Computed values

compound	symmetry	system	theory	remark	result
OsPAs	Pmn21	at 6 GPa	MACE-MPA-0 (machine-learned potential)	-	mean atomic volume 15.6 Å³/atom
Co3InPbS2	R-3m	-4.5% biaxial strain in the (0001) plane	GGA-PBEsol	-	lattice parameter a 5.056 Å; unit-cell parameter c 13.86 Å; theoretical density 9.139 g/cm^3; mean nearest-neighbour distance 2.274 Å; shortest Co–neighbor distance in the first coordination shell 2.132 Å; maximum first-shell bond length around cobalt 2.132 Å
Li2TaNbO6	C2	+1% uniaxial strain along [001]	GGA-PBEsol	doubtful	direction-averaged hole mass mh (harmonic mean) 1.476 m0
orthorhombic NiPtCoFe	Pmmm	-	r²SCAN	-	density of electronic states g(E) within roughly 0.2 eV on either side of the Fermi level 0.470 states/eV per atom; ⟨vF⟩ 4.712 10⁵ m/s; spin polarization ratio near the Fermi energy -36.04 %; max. atomic spin moment ms 3.128 μB
orthorhombic AlNiRhFe	Pmmm	-	r²SCAN	-	density of electronic states g(E) within roughly 0.2 eV on either side of the Fermi level 0.614 states/eV per atom; ⟨vF⟩ 3.299 10⁵ m/s; spin polarization ratio near the Fermi energy -64.03 %; max. atomic spin moment ms 3.140 μB
tetragonal SiS2	I-42d	+1.6% biaxial strain in the (001) plane	PET-OMAD-S (machine-learned potential)	-	elastic strain energy 0.736 meV per atom; ⟨σ∥⟩ (tension positive) 0.227 GPa
orthorhombic ordered CdSe₀.₅S₀.₂₅Te₀.₂₅	Pmm2	uniaxially strained by +3% along [100], zero transverse strain	HSE06@PBE	-	calculated minimum direct band gap 1.126 eV
fcc CrH₂	-	-	r²SCAN	not the ground state; doubtful	magnetic moment 1.06 μB/atom